| Crystal | Case | Method | Remark | Initial-state In 1s binding-energy shift (relative to its element's mean in the defect-free film) [eV] | Initial-state In 1s binding-energy shift (relative to the same atom without the defect) [eV] |
|---|---|---|---|---|---|
| amorphous InGaZnO4 of low density (5.24 g/cm³) | In atom (bonded to 5 O; 3.33 Å from the defect) at interstitial H (charge -1; as a hydroxyl; nearest metals Ga at 2.4 Å, Zn at 2.8 Å, In at 2.9 Å, Ga at 3.0 Å and Ga at 3.2 Å) | r²SCAN | not checked against measurements; a learned potential made the glass; it may ionize in a larger cell; metals trap two of the electrons, and in HSE06 such forms are almost never as stable as charge +1; includes a lasting rearrangement of the glass; without the cell's charged background, about 0.2 eV higher per unit of positive charge; with the core hole its sign may differ | -0.50 | 0.00 |